Computed values

| formula | space group | case | method | remark | result |
|---|---|---|---|---|---|
| Sb4Bi3Br3 | C2/m | - | r2SCAN | - | electronic density of states near the Fermi level (within about 0.2 eV) 0.517 states/eV per atom |
| ordered Sn0.1Si0.4Ge0.5 | R3m | under biaxial strain of +2% in the (0001) plane, other dimensions fixed | AM05 | - | electronic density of states near the Fermi level (within about 0.2 eV) 0.030 states/eV per atom |
| BiTaSe4 | - | 2D form, uniaxial strain εyy = +1%, y in-plane and ⊥ shortest lattice vector | LDA (VWN) | - | electronic density of states near the Fermi level (within about 0.2 eV) 0.295 states/eV per atom |
| CaZrPd4Sb2 | R-3m | pressurized to 2 GPa | PBEsol | - | electronic density of states near the Fermi level (within about 0.2 eV) 0.250 states/eV per atom |
| Pb2Si3C2Ge3 | R3m | - | SCAN | - | electronic density of states near the Fermi level (within about 0.2 eV) 0.196 states/eV per atom |
| MnCoNi6 | P4/mmm | -1.5% [001] uniaxial strain | r2SCAN | - | electronic density of states near the Fermi level (within about 0.2 eV) 0.860 states/eV per atom; DOS spin polarization near EF -63.91 %; maximum spin magnetic moment on a single atom 3.625 Bohr magnetons |
| Ag2Mn2AsSb | P4mm | - | PBEsol | - | electronic density of states near the Fermi level (within about 0.2 eV) 0.375 states/eV per atom; DOS spin polarization near EF 5.21 %; maximum spin magnetic moment on a single atom 3.623 Bohr magnetons |
| Co2NiSi6 | Immm | pressurized to 20 GPa | r2SCAN | - | electronic density of states near the Fermi level (within about 0.2 eV) 0.182 states/eV per atom |
| Sn2S3Te | P3m1 | - | LDA | - | electronic density of states near the Fermi level (within about 0.2 eV) 0.387 states/eV per atom |
| AuAgMg2 | Fm-3m | - | PBE | - | electronic density of states near the Fermi level (within about 0.2 eV) 0.275 states/eV per atom; Fermi-surface average of vF 12.61 10⁵ m/s |
| CoPtPd2Si4 | Pm | -2% [010] uniaxial strain | PBEsol | - | electronic density of states near the Fermi level (within about 0.2 eV) 0.277 states/eV per atom; strain-induced change in total energy 1.511 meV atom⁻¹; applied uniaxial stress (σ > 0 for tension) -1.628 GPa |
| Fe2Co2PtNi3 | Pmm2 | -2.4% uniaxial strain along [100], other dimensions held | PBE | - | electronic density of states near the Fermi level (within about 0.2 eV) 0.742 states/eV per atom; DOS spin polarization near EF -56.68 %; maximum spin magnetic moment on a single atom 2.938 Bohr magnetons; strain-induced change in total energy 6.196 meV atom⁻¹; applied uniaxial stress (σ > 0 for tension) -6.959 GPa |
| rock-salt InN | - | - | WC | - | electronic density of states near the Fermi level (within about 0.2 eV) 0.021 states/eV per atom; isotropic shear modulus μ (Hill approximation) 104.9 GPa; polycrystalline Young's modulus (Hill) 263.6 GPa; elastic stiffness coefficient c11 288.7 GPa; elastic stiffness coefficient c12 126.2 GPa; elastic stiffness coefficient c44 124.4 GPa |
| IrCo2Ni | P4/mmm | pressurized to 16 GPa | r2SCAN | - | electronic density of states near the Fermi level (within about 0.2 eV) 1.059 states/eV per atom; Fermi-surface average of vF 3.128 10⁵ m/s; DOS spin polarization near EF -51.17 %; maximum spin magnetic moment on a single atom 1.973 Bohr magnetons |
| Ti2CN | R-3m | pressurized to 10 GPa | optB86b-vdW | - | electronic density of states near the Fermi level (within about 0.2 eV) 0.315 states/eV per atom; Fermi-surface average of vF 6.222 10⁵ m/s |
| NiAuSn8 | C222 | +1.5% [001] uniaxial strain | r2SCAN | - | electronic density of states near the Fermi level (within about 0.2 eV) 0.388 states/eV per atom |
| Ba2NbZrO6 | P4/mmm | - | PBE | - | electronic density of states near the Fermi level (within about 0.2 eV) 0.220 states/eV per atom |
| Pt2Ga3 | P-3m1 | - | PW91 | - | electronic density of states near the Fermi level (within about 0.2 eV) 0.229 states/eV per atom |
| Sr2WReO6 | Fm-3m | - | SCAN | - | electronic density of states near the Fermi level (within about 0.2 eV) 0.319 states/eV per atom |
| hcp Y | - | - | revPBE | - | electronic density of states near the Fermi level (within about 0.2 eV) 2.009 states/eV per atom; unscreened plasma energy averaged over polarisation directions 3.866 eV; basal-plane Drude plasma energy ħω_p 3.242 eV; free-carrier plasma energy in the c direction 4.880 eV; direction-averaged ρλ 10.54 10⁻¹⁶ Ω m²; product of resistivity and electron mean free path in the ab plane 15.27 10⁻¹⁶ Ω m² |
| VAlO3 | R32 | +3% axial strain along [11-20] at fixed cross-section | PBEsol | - | electronic density of states near the Fermi level (within about 0.2 eV) 0.498 states/eV per atom; DOS spin polarization near EF 100 %; maximum spin magnetic moment on a single atom 1.471 Bohr magnetons; strain-induced change in total energy 9.785 meV atom⁻¹; applied uniaxial stress (σ > 0 for tension) 11.29 GPa |
| InGaSe3 | R32 | - | PBEsol | - | electronic density of states near the Fermi level (within about 0.2 eV) 0.129 states/eV per atom; isotropic shear modulus μ (Hill approximation) 18.08 GPa; polycrystalline Young's modulus (Hill) 49.85 GPa; elastic stiffness coefficient c11 106.1 GPa; elastic stiffness coefficient c12 65.59 GPa; elastic stiffness coefficient c13 43.73 GPa |
| Nb2PtCu | P4/mmm | with the lattice vectors of Zr2PtCu | r²SCAN+SOC | - | electronic density of states near the Fermi level (within about 0.2 eV) 1.191 states/eV per atom; Fermi-surface average of vF 2.489 10⁵ m/s |
| Sr2LaBiO6 | P4/mmm | - | LAK | doubtful | electronic density of states near the Fermi level (within about 0.2 eV) 0.237 states/eV per atom |
| Nb2CoCuSn2 | P3m1 | +3% [1-100] uniaxial strain | RPBE | - | electronic density of states near the Fermi level (within about 0.2 eV) 0.817 states/eV per atom |
| GeIn2S2Te2 | - | sheet | PBE | - | electronic density of states near the Fermi level (within about 0.2 eV) 0.252 states/eV per atom |
| TiSeTe | P-3m1 | under biaxial strain of +2% in the (0001) plane, other dimensions fixed | PBE+D3(BJ) | doubtful | electronic density of states near the Fermi level (within about 0.2 eV) 0.427 states/eV per atom |
| A15 V3Pt | Pm-3n | +2% uniaxial strain along [001] | PBE | - | electronic density of states near the Fermi level (within about 0.2 eV) 1.399 states/eV per atom; strain-induced change in total energy 5.549 meV atom⁻¹; applied uniaxial stress (σ > 0 for tension) 6.474 GPa |
| Be3InPAs2 | P-6m2 | - | rSCAN | - | electronic density of states near the Fermi level (within about 0.2 eV) 0.287 states/eV per atom |
| Ti4VCN4 | Immm | -1.5% biaxial strain in the (001) plane | PBEsol | - | electronic density of states near the Fermi level (within about 0.2 eV) 0.424 states/eV per atom; strain-induced change in total energy 8.696 meV atom⁻¹; mean biaxial stress (tension positive) -10.13 GPa |
| ordered Sn0.5Ge0.5 | R3m | (0001) in-plane biaxial strain of +2% | RPBE | - | electronic density of states near the Fermi level (within about 0.2 eV) 0.160 states/eV per atom |
| D022 VNi3 | I4/mmm | +0.5% uniaxial strain along [001] | LDA | - | electronic density of states near the Fermi level (within about 0.2 eV) 0.665 states/eV per atom; Fermi-surface average of vF 2.742 10⁵ m/s |